Calculated properties

r²SCAN run on Sn_Zn defect near the interface between amorphous Al2O3 and the amorphous InGaZn4O7 beneath it, at a depth of 0.3 Å in amorphous Al2O3 from interface 2, 3-fold coordinated by O (remark: one site in one model; a metastable level in HSE06; the same calculation in HSE06 missed its lab check) finished: transition level above valence band of amorphous InGaZn4O7 (+2/+1) = 1.13 eV, transition level above valence band of amorphous InGaZn4O7 (+1/0) = 0.89 eV